First-principles data

| Compound | Space group | Functional | Remark | Result |
|---|---|---|---|---|
| Al2HF5 | C2 | DFT-PBEsol | - | volume 10.7 Å^3/atom |
| Y4N2Br5Cl | Cm | r²SCAN+D3(BJ)-ATM | - | formation energy from the elements -2.32 eV/atom |
| Hf3B4 | Immm | PET-OMAD-S (machine-learned potential) | without LO-TO splitting | highest phonon wavenumber at q = 0 (without LO–TO splitting) 696 cm^-1 |
| Cd4S3Te | Cmmm | OFR2 | - | volume 21.7 Å^3/atom |
| hexagonal Ti₂NAs | P6₃/mmc, #194 | DFT-PBEsol | - | volume 12.5 Å^3/atom |
| tetragonal Re-Al-Sn compound ReAlSn | I4mm, #107 | TASK | - | m_e* 0.39 m_e |
| orthorhombic Al₃BP₃Sb | Amm2, #38 | DFT-PBEsol | - | longitudinal wave velocity of the polycrystalline aggregate 6.936 km s⁻¹; transverse acoustic velocity v_T in polycrystalline form 3.963 km s⁻¹; Debye temperature Θ_D from the average sound velocity 484.0 K |
| trigonal InAl₃As₃Bi | P3m1, #156 | PET-OMat-S (machine-learned potential) | - | isotropic shear modulus μ (Hill approximation) 28.37 GPa; Young's modulus E in the Hill approximation 72.15 GPa; elastic stiffness constant C11 91.08 GPa; elastic stiffness constant C12 36.42 GPa; elastic stiffness constant C13 26.69 GPa; elastic stiffness constant C33 111.9 GPa |